[HSE06 hybrid DFT] ordered Ba₀.₅Sr₀.₅RuO₃ (I-42m), (100) surface, 5.6 Å thick layer (remark: doubtful: it includes the strain energy of another functional's geometry): E_surf = 0.95 J m-2